First-principles data

Task: estimate the r2SCAN meta-GGA result for a (311) film of PtAl2 (about 7 Å thick, with Ni for the outermost Al).
Answer: work function 4.15 eV

Q: What does HSE06 hybrid DFT give for In substituting for Nb in rhombohedral KNbO3 (R3m) (1 in 7) (remark: doubtful)?
A: The net spin moment of the cell is 2 μB.

Task: estimate the DFT (PBEsol) result for the (100) surface of Mg5HfAu6 (C2/m) (7.0 Å film).
Answer: density of states within about 0.2 eV of the Fermi level 0.438 states/eV per atom

Q: What does vdW-DF give for a two-dimensional structure of SSeZr (P2/m, #10) (3-layer)?
A: The electron affinity is 5.35 eV.